Task: estimate the r²SCAN result for ZrNiIr in Imma.
Answer: formation enthalpy -0.67 eV atom⁻¹

Q: What does r2SCAN+rVV10 give for SrLaAuSe2S in Cmcm?
A: The formation enthalpy is -1.78 eV atom⁻¹.

Task: estimate the r2SCAN+rVV10 result for C12H12ClN3O5 in P-1.
Answer: formation enthalpy -0.22 eV atom⁻¹

Q: What does r²SCAN give for YPtSn3 in Cmmm?
A: The formation enthalpy is -0.59 eV atom⁻¹.

Task: estimate the r²SCAN result for Ca6PN2 in C2/m.
Answer: formation enthalpy -0.90 eV atom⁻¹

Q: What does r²SCAN give for Ca2Ga3 in Fdd2?
A: The formation enthalpy is -0.52 eV atom⁻¹.

Q: What does r2SCAN+rVV10 give for EuMg5Sb4 in P-3m1?
A: The formation enthalpy is -0.69 eV atom⁻¹.

Q: What does r²SCAN give for Ba2Pd4SbAs3 in P-4m2?
A: The formation enthalpy is -0.82 eV atom⁻¹.

Q: What does r2SCAN+rVV10 give for Cd4MnS5 in R3m?
A: The formation enthalpy is -0.84 eV atom⁻¹.

Q: What does r²SCAN give for Fe3GaGe2 in P6/mmm?
A: The formation enthalpy is -0.08 eV atom⁻¹.

Q: What does r²SCAN give for AgCu2SiSe4 in I-42m?
A: The formation enthalpy is -0.33 eV atom⁻¹.

Task: estimate the r²SCAN result for Ti6BSe2 in P-62m.
Answer: formation enthalpy -0.82 eV atom⁻¹

Task: estimate the r2SCAN+rVV10 result for La4N2SeS2 in C2/m.
Answer: formation enthalpy -2.12 eV atom⁻¹

Task: estimate the r2SCAN+rVV10 result for La2CoInBi in P4/mmm.
Answer: formation enthalpy -0.63 eV atom⁻¹

Task: estimate the r²SCAN result for Ta2Nb3W in Cmmm.
Answer: formation enthalpy -0.01 eV atom⁻¹

Q: What does r²SCAN give for TiFePtAl in F-43m?
A: The formation enthalpy is -0.76 eV atom⁻¹.

Task: estimate the r2SCAN+rVV10 result for Ba2AsSe4 in P21/m.
Answer: formation enthalpy -1.41 eV atom⁻¹

Q: What does r²SCAN give for FeAl2S4 in Fd-3m?
A: The formation enthalpy is -1.04 eV atom⁻¹.

Q: What does r²SCAN give for LaNiRhSbP in P4/nmm?
A: The formation enthalpy is -0.93 eV atom⁻¹.

Task: estimate the r²SCAN result for K3PbCu2F9 in P-3m1.
Answer: formation enthalpy -2.43 eV atom⁻¹

Q: What does r²SCAN give for PbSc2S4 in Pnma?
A: The formation enthalpy is -1.76 eV atom⁻¹.

Q: What does r2SCAN+rVV10 give for NaAg2SbCl8 in P-1?
A: The formation enthalpy is -1.00 eV atom⁻¹.

Q: What does r2SCAN+rVV10 give for C32H30Mn2N2O10 in P-1?
A: The formation enthalpy is -0.36 eV atom⁻¹.

Q: What does r2SCAN+rVV10 give for BaAcPSe in R3m?
A: The formation enthalpy is -2.01 eV atom⁻¹.

Task: estimate the r²SCAN result for Pb2CdUO6 in P21/c.
Answer: formation enthalpy -2.09 eV atom⁻¹

Task: estimate the r²SCAN result for LaYAc2O6 in P21/c.
Answer: formation enthalpy -3.65 eV atom⁻¹

Task: estimate the r²SCAN result for Sc2ZrSnN in P4/mmm.
Answer: formation enthalpy -1.16 eV atom⁻¹

Task: estimate the r²SCAN result for SrPd12B6 in R-3m.
Answer: formation enthalpy -0.28 eV atom⁻¹

Task: estimate the r²SCAN result for Zr4FePt in I422.
Answer: formation enthalpy -0.41 eV atom⁻¹

Q: What does r2SCAN+rVV10 give for CaSnSb in Cmcm?
A: The formation enthalpy is -0.62 eV atom⁻¹.

Q: What does r2SCAN+U+rVV10 give for NiHCl4 in P-1?
A: The formation enthalpy is -0.63 eV atom⁻¹.

Task: estimate the r²SCAN result for Pb4Eu3BiO14 in R-3m.
Answer: formation enthalpy -1.81 eV atom⁻¹